DFT results

[r2SCAN meta-GGA] hexagonal OSn3Zr5 (P63/mcm): Zr–O nearest-neighbor distance = 2.42 angstrom, nearest-neighbour spacing d(Zr–Zr) = 2.88 angstrom, Zr–Sn nearest-neighbor distance = 2.95 angstrom